DFT results

PBEsol predicts that monoclinic Hf0.5Zr0.5O2, space group P21/c, doped with beryllium (3.12% of cation sites) and containing 1.56% compensating oxygen vacancies (lattice-matched to the polar phase's (001) plane under 0% biaxial strain, own minimum-energy orientation, cation disorder from a single Zr16Hf15BeO63 SQS) (remark: not checked against measurements) has a shortest pseudocubic lattice parameter of 5.033 angstrom, a bpc (apc ≤ bpc ≤ cpc) of 5.237 angstrom and a longest pseudocubic axis of 5.274 angstrom.